a-InGaZnO (In:Ga:Zn = 1:3:6), O atom (bonded to 2 In and 2 Zn; 2.38 Å from the defect) at an O vacancy holding two H (charge +2; as one H on metal and a hydroxyl; the missing O was bonded to 1 Ga and 3 Zn; nearest metals Ga at 1.6 Å, Zn at 2.1 Å, Zn at 2.1 Å, Zn at 2.6 Å and In at 3.4 Å) by HSE06 on r²SCAN geometries (remark: such values missed their lab check; a learned potential made the glass) => ¹⁷O NMR quadrupolar coupling parameter C_Q 1.90 MHz